r2SCAN run on LiRhS2 (space group P-3m1), +1.5% shear strain between [0001] and [1-100] finished: static dielectric constant κ = 16.7
r2SCAN run on hexagonal delafossite ScCuO2, ε_[1-100] = -3%, uniaxial finished: static dielectric constant κ = 12.2
r2SCAN+D4 run on Ba2CaO3 (space group C2/c) finished: static dielectric constant κ = 22.4
PBEsol run on Ba4PI4Br (space group C2/m), +1.6% biaxial strain in the (100) plane finished: static dielectric constant κ = 10.0
PBEsol run on HgP2 (space group Pna21) finished: static dielectric constant κ = 16.0
PBEsol run on NaK2AgO2 (space group I4/mmm) finished: static dielectric constant κ = 10.4
PBEsol run on Ba2BiNbO6 (space group R-3), +1% biaxial strain in the (0001) plane finished: static dielectric constant κ = 280.5
r2SCAN run on Rb2MgCdF6 (space group Fm-3m) finished: static dielectric constant κ = 7.0
PBEsol run on ZnPb2Br5Cl (space group Cm) finished: static dielectric constant κ = 22.2
r2SCAN run on ordered Mg0.2Zn0.8S0.8Se0.2 (space group R3m), (0001) plane strained biaxially by +2% finished: static dielectric constant κ = 8.7
PBEsol run on scandium(III) oxide (Sc2O3) (space group Pbcn), using the In2O3 cell parameters finished: static dielectric constant κ = 45.6 [expt.: unstrained Sc2O3 (Ia-3): static permittivity = 14.5]
r2SCAN+D4 run on Li4HF3 (space group Pm-3m), +1.5% shear strain between [110] and [001] finished: static dielectric constant κ = 9.0
r2SCAN run on LaCuSnS3 (space group P21/m), (001) plane strained biaxially by +1% (remark: doubtful: it relaxed to a cell whose proportions differ from the given one's by over 8%) finished: static dielectric constant κ = 17.7
PBEsol run on CsZnCuSe2 (space group Cmme) finished: static dielectric constant κ = 10.5
r2SCAN+D3(BJ) run on MgGa2SiN4 (space group I-42m) finished: static dielectric constant κ = 8.9
r2SCAN run on SnCd4Se5 (space group I-4), (001) plane strained biaxially by +2% finished: static dielectric constant κ = 12.2
r2SCAN+D4 run on Sr2OI2 (space group Ibam), biaxially strained by +2% in the (100) plane, cell otherwise fixed finished: static dielectric constant κ = 11.2
PBEsol run on Cs2AgAuTiS4 (space group C222), at 0.5 GPa finished: static dielectric constant κ = 9.5
r2SCAN run on Sc3CuO6 (space group P-1), +1.5% biaxial strain in the (010) plane (remark: doubtful) finished: static dielectric constant κ = 19.2
r2SCAN+D4 run on Sr2CaSbBr3 (space group P4/mmm) finished: static dielectric constant κ = 13.4
r2SCAN run on orthorhombic perovskite yttrium indate, applied [001]–[010] shear of +0.75% finished: static dielectric constant κ = 35.5 [expt.: unstrained YInO3 (hexagonal, P63cm): static permittivity = 10 (298 K, impedance analysis)]
LDA run on KScTe2 (space group P63/mmc), using the RbScTe2 cell parameters (remark: doubtful) finished: static dielectric constant κ = 18.0
PBEsol run on KLuO2 (space group P63/mmc) finished: static dielectric constant κ = 14.3
r2SCAN run on KLaTe2 (space group R-3m) finished: static dielectric constant κ = 11.9